Relaxed structures from a DFT study of Pd2Al3 (P-3m1); D513 structure, in shear on (11-20) along [0001]

They can include metastable forms, forms that only their symmetry keeps from distorting, and reference structures, such as a clean host or a free molecule. Many lattices were held, and may come from another functional.

The crystal (Pd2Al3), relaxed in r2SCAN with its shear strain held at 1.4% and its other strains free:
{"group": "P-1", "cell": {"a": 4.212, "b": 4.215, "c": 5.16, "alpha": 89.2, "beta": 89.6, "gamma": 60.05}, "sites": [["Al", "1a", 0, 0, 0], ["Al", "2i", 0.3333, 0.3343, 0.6457], ["Pd", "2i", 0.3333, 0.3319, 0.1572]]}

The crystal (Pd2Al3), relaxed in r2SCAN with its shear strain held at 3.5% and its other strains free:
{"group": "P-1", "cell": {"a": 4.21, "b": 4.221, "c": 5.157, "alpha": 88.0, "beta": 89.02, "gamma": 60.11}, "sites": [["Al", "1a", 0, 0, 0], ["Al", "2i", 0.3331, 0.3359, 0.6458], ["Pd", "2i", 0.3333, 0.3299, 0.1572]]}

The crystal (Pd2Al3), relaxed in r2SCAN with its shear strain held at 7% and its other strains free:
{"group": "P-1", "cell": {"a": 4.212, "b": 4.237, "c": 5.147, "alpha": 92.11, "beta": 91.89, "gamma": 119.79}, "sites": [["Al", "1a", 0, 0, 0], ["Al", "2i", 0.3289, 0.6608, 0.6461], ["Pd", "2i", 0.3403, 0.6735, 0.157]]}

The crystal (Pd2Al3), relaxed in r2SCAN with its shear strain held at 10.5% and its other strains free:
{"group": "P-1", "cell": {"a": 4.22, "b": 4.252, "c": 5.135, "alpha": 93.24, "beta": 92.74, "gamma": 119.58}, "sites": [["Al", "1a", 0, 0, 0], ["Al", "2i", 0.327, 0.6563, 0.6467], ["Pd", "2i", 0.3438, 0.6771, 0.1568]]}

The crystal (Pd2Al3), relaxed in r2SCAN with its shear strain held at 14% and its other strains free:
{"group": "P-1", "cell": {"a": 4.235, "b": 4.27, "c": 5.116, "alpha": 94.44, "beta": 93.51, "gamma": 119.33}, "sites": [["Al", "1a", 0, 0, 0], ["Al", "2i", 0.3249, 0.6503, 0.6475], ["Pd", "2i", 0.3473, 0.6811, 0.1568]]}

The crystal (Pd2Al3), relaxed in r2SCAN with its shear strain held at 21% and its other strains free:
{"group": "P-1", "cell": {"a": 4.314, "b": 4.33, "c": 4.927, "alpha": 79.51, "beta": 78.16, "gamma": 60.62}, "sites": [["Al", "1a", 0, 0, 0], ["Al", "2i", 0.2785, 0.2749, 0.3375], ["Pd", "2i", 0.3671, 0.3686, 0.8112]]}

The crystal (Pd2Al3), relaxed in r2SCAN with its shear strain held at 19.25% and its other strains free:
{"group": "P-1", "cell": {"a": 4.289, "b": 4.31, "c": 5.061, "alpha": 97.4, "beta": 93.43, "gamma": 119.54}, "sites": [["Al", "1a", 0, 0, 0], ["Al", "2i", 0.3095, 0.6158, 0.6544], ["Pd", "2i", 0.3531, 0.696, 0.1636]]}

The crystal (Pd2Al3), relaxed in r2SCAN with its shear strain held at 18.37% and its other strains free:
{"group": "P-1", "cell": {"a": 4.269, "b": 4.3, "c": 5.082, "alpha": 96.5, "beta": 93.86, "gamma": 119.25}, "sites": [["Al", "1a", 0, 0, 0], ["Al", "2i", 0.3166, 0.6308, 0.6516], ["Pd", "2i", 0.3515, 0.6898, 0.16]]}

The crystal (Pd2Al3), relaxed in r2SCAN with its shear strain held at 17.5% and its other strains free:
{"group": "P-1", "cell": {"a": 4.26, "b": 4.292, "c": 5.091, "alpha": 96.0, "beta": 93.89, "gamma": 119.21}, "sites": [["Al", "1a", 0, 0, 0], ["Al", "2i", 0.3191, 0.6365, 0.6503], ["Pd", "2i", 0.3507, 0.6874, 0.1588]]}

The crystal (Pd2Al3), relaxed in PBEsol with its shear strain held at 1.4% and its other strains free:
{"group": "P-1", "cell": {"a": 4.205, "b": 4.208, "c": 5.15, "alpha": 89.2, "beta": 89.6, "gamma": 60.05}, "sites": [["Al", "1a", 0, 0, 0], ["Al", "2i", 0.3333, 0.3344, 0.6452], ["Pd", "2i", 0.3333, 0.3319, 0.1557]]}

The crystal (Pd2Al3), relaxed in PBEsol with its shear strain held at 3.5% and its other strains free:
{"group": "P-1", "cell": {"a": 4.204, "b": 4.213, "c": 5.147, "alpha": 88.0, "beta": 89.02, "gamma": 60.1}, "sites": [["Al", "1a", 0, 0, 0], ["Al", "2i", 0.3331, 0.3362, 0.6453], ["Pd", "2i", 0.3333, 0.3298, 0.1557]]}

The crystal (Pd2Al3), relaxed in PBEsol with its shear strain held at 7% and its other strains free:
{"group": "P-1", "cell": {"a": 4.206, "b": 4.229, "c": 5.137, "alpha": 92.11, "beta": 91.89, "gamma": 119.81}, "sites": [["Al", "1a", 0, 0, 0], ["Al", "2i", 0.3287, 0.6603, 0.6456], ["Pd", "2i", 0.3407, 0.6739, 0.1555]]}

The crystal (Pd2Al3), relaxed in PBEsol with its shear strain held at 10.5% and its other strains free:
{"group": "P-1", "cell": {"a": 4.215, "b": 4.244, "c": 5.124, "alpha": 93.24, "beta": 92.75, "gamma": 119.61}, "sites": [["Al", "1a", 0, 0, 0], ["Al", "2i", 0.3267, 0.6558, 0.6461], ["Pd", "2i", 0.3443, 0.6776, 0.1552]]}

The crystal (Pd2Al3), relaxed in PBEsol with its shear strain held at 14% and its other strains free:
{"group": "P-1", "cell": {"a": 4.234, "b": 4.261, "c": 5.104, "alpha": 94.48, "beta": 93.47, "gamma": 119.41}, "sites": [["Al", "1a", 0, 0, 0], ["Al", "2i", 0.3238, 0.6482, 0.6471], ["Pd", "2i", 0.3479, 0.6822, 0.1555]]}

The crystal (Pd2Al3), relaxed in PBEsol with its shear strain held at 21% and its other strains free:
{"group": "P-1", "cell": {"a": 4.291, "b": 4.306, "c": 4.886, "alpha": 78.86, "beta": 78.12, "gamma": 61.37}, "sites": [["Al", "1a", 0, 0, 0], ["Al", "2i", 0.2692, 0.2669, 0.3398], ["Pd", "2i", 0.3713, 0.3725, 0.8079]]}

The crystal (Pd2Al3), relaxed in PBEsol with its shear strain held at 19.25% and its other strains free:
{"group": "P-1", "cell": {"a": 4.285, "b": 4.3, "c": 4.927, "alpha": 80.05, "beta": 79.11, "gamma": 61.18}, "sites": [["Al", "1a", 0, 0, 0], ["Al", "2i", 0.2773, 0.2745, 0.3399], ["Pd", "2i", 0.3662, 0.3677, 0.8148]]}

The crystal (Pd2Al3), relaxed in PBEsol with its shear strain held at 18.37% and its other strains free:
{"group": "P-1", "cell": {"a": 4.275, "b": 4.29, "c": 5.064, "alpha": 96.71, "beta": 93.64, "gamma": 119.49}, "sites": [["Al", "1a", 0, 0, 0], ["Al", "2i", 0.3135, 0.6241, 0.6515], ["Pd", "2i", 0.3524, 0.6925, 0.1595]]}

The crystal (Pd2Al3), relaxed in PBEsol with its shear strain held at 16.49% and its other strains free:
{"group": "P-1", "cell": {"a": 4.251, "b": 4.277, "c": 5.086, "alpha": 95.56, "beta": 93.77, "gamma": 119.34}, "sites": [["Al", "1a", 0, 0, 0], ["Al", "2i", 0.3199, 0.6387, 0.6489], ["Pd", "2i", 0.3502, 0.6864, 0.1567]]}

The crystal (Pd2Al3), relaxed in PBEsol with its shear strain held at 17.5% and its other strains free:
{"group": "P-1", "cell": {"a": 4.262, "b": 4.283, "c": 5.077, "alpha": 96.06, "beta": 93.82, "gamma": 119.35}, "sites": [["Al", "1a", 0, 0, 0], ["Al", "2i", 0.3177, 0.6333, 0.6497], ["Pd", "2i", 0.3514, 0.6888, 0.1575]]}

The crystal (Pd2Al3), relaxed in RPBE with its shear strain held at 1.4% and its other strains free:
{"group": "P-1", "cell": {"a": 4.272, "b": 4.276, "c": 5.235, "alpha": 89.2, "beta": 89.6, "gamma": 60.06}, "sites": [["Al", "1a", 0, 0, 0], ["Al", "2i", 0.3333, 0.3345, 0.6452], ["Pd", "2i", 0.3333, 0.3317, 0.1577]]}

The crystal (Pd2Al3), relaxed in RPBE with its shear strain held at 3.5% and its other strains free:
{"group": "P-1", "cell": {"a": 4.271, "b": 4.282, "c": 5.232, "alpha": 88.0, "beta": 89.03, "gamma": 60.13}, "sites": [["Al", "1a", 0, 0, 0], ["Al", "2i", 0.3329, 0.3363, 0.6453], ["Pd", "2i", 0.3333, 0.3297, 0.1577]]}

The crystal (Pd2Al3), relaxed in RPBE with its shear strain held at 7% and its other strains free:
{"group": "P-1", "cell": {"a": 4.273, "b": 4.299, "c": 5.222, "alpha": 86.01, "beta": 88.13, "gamma": 60.2}, "sites": [["Al", "1a", 0, 0, 0], ["Al", "2i", 0.3315, 0.3401, 0.6457], ["Pd", "2i", 0.3333, 0.3259, 0.1575]]}

The crystal (Pd2Al3), relaxed in RPBE with its shear strain held at 10.5% and its other strains free:
{"group": "P-1", "cell": {"a": 4.28, "b": 4.317, "c": 5.208, "alpha": 93.28, "beta": 92.71, "gamma": 119.59}, "sites": [["Al", "1a", 0, 0, 0], ["Al", "2i", 0.3263, 0.6551, 0.6463], ["Pd", "2i", 0.3445, 0.6781, 0.1573]]}

The crystal (Pd2Al3), relaxed in RPBE with its shear strain held at 14% and its other strains free:
{"group": "P-1", "cell": {"a": 4.299, "b": 4.335, "c": 5.188, "alpha": 94.54, "beta": 93.41, "gamma": 119.4}, "sites": [["Al", "1a", 0, 0, 0], ["Al", "2i", 0.3231, 0.6468, 0.6476], ["Pd", "2i", 0.3482, 0.6828, 0.1577]]}

The crystal (Pd2Al3), relaxed in RPBE with its shear strain held at 17.5% and its other strains free:
{"group": "P-1", "cell": {"a": 4.328, "b": 4.361, "c": 5.159, "alpha": 96.25, "beta": 93.62, "gamma": 119.41}, "sites": [["Al", "1a", 0, 0, 0], ["Al", "2i", 0.3156, 0.6291, 0.651], ["Pd", "2i", 0.352, 0.6909, 0.1605]]}

The crystal (Pd2Al3), relaxed in RPBE with its shear strain held at 15.75% and its other strains free:
{"group": "P-1", "cell": {"a": 4.31, "b": 4.347, "c": 5.177, "alpha": 95.26, "beta": 93.66, "gamma": 119.33}, "sites": [["Al", "1a", 0, 0, 0], ["Al", "2i", 0.3208, 0.6409, 0.6487], ["Pd", "2i", 0.35, 0.6858, 0.1583]]}

The crystal (Pd2Al3), relaxed in RPBE with its shear strain held at 21% and its other strains free:
{"group": "P-1", "cell": {"a": 4.372, "b": 4.389, "c": 4.98, "alpha": 79.2, "beta": 78.15, "gamma": 60.9}, "sites": [["Al", "1a", 0, 0, 0], ["Al", "2i", 0.2725, 0.2694, 0.339], ["Pd", "2i", 0.3701, 0.3717, 0.8084]]}

The crystal (Pd2Al3), relaxed in RPBE with its shear strain held at 16.45% and its other strains free:
{"group": "P-1", "cell": {"a": 4.315, "b": 4.352, "c": 5.171, "alpha": 95.63, "beta": 93.67, "gamma": 119.33}, "sites": [["Al", "1a", 0, 0, 0], ["Al", "2i", 0.319, 0.6368, 0.6495], ["Pd", "2i", 0.3507, 0.6876, 0.159]]}
